Computed values

Formula; Space group; Functional; Remark; E_f [eV per atom]
TaSn3S5Te3; Pm, monoclinic; SOGGA; doubtful: it includes the strain energy of another functional's geometry; -0.40
Zn6S5Te; P3m1, trigonal; PET-OMat-S (machine-learned potential); -; -0.72
In4AlAs2Sb3; Cm, monoclinic; r²SCAN; -; -0.30
Ca4Pd; Pm-3m, cubic; GGA-PBEsol; -; -0.27
YTa2Si2C; P4/mmm, tetragonal; r²SCAN; -; -0.62
Be2Cd2SeTe3; Fmm2, orthorhombic; optPBE-vdW; -; -0.43
Zn3Ru; P6_3/mmc, hexagonal; HSE; -; -0.14
Ti2Nb2Ru; I4/mmm, tetragonal; SCAN; doubtful: it includes the strain energy of another functional's geometry; -0.34
Ca3InO; Pm-3m, cubic; LDA; -; -1.58
MgMoBr6; R-3; TM; -; -1.04
CaLaPd2As2; P-3m1; PET-OMat-S (machine-learned potential); -; -1.12
MgSn2; C2/m; LDA; -; 0.03
PdAuAgCu; P4mm, tetragonal; GGA-PBEsol; -; -0.08
Ge2PtS2Te; P3m1, trigonal; HSE; -; -0.03
HfAu3S4; P-43m, cubic; mBEEF; -; -0.48
Hf2AlC MAX phase; P6_3/mmc, hexagonal; TM; -; -0.77
Ba3Zn2P4; C2/m; PBEsol+D3(BJ); doubtful: it includes the strain energy of another functional's geometry; -0.87
Zn4TeS3; P6_3mc, hexagonal; GGA-PBEsol; -; -0.68
Cu4TaNb3O12; C2, monoclinic; r2SCAN+D3(BJ); -; -2.16
Zr2CoSi2; Immm, orthorhombic; r²SCAN; -; -0.87
ScMgLa2; Pmm2, orthorhombic; MS0; -; 0.04
InGa3N2As2; R3m; HSE; doubtful: it includes the strain energy of another functional's geometry; 0.06
Mg4PdGa; I422, tetragonal; revTPSS; doubtful: it includes the strain energy of another functional's geometry; -0.34
Lu2TiO5; C2/c, monoclinic; GGA-PBEsol; -; -3.40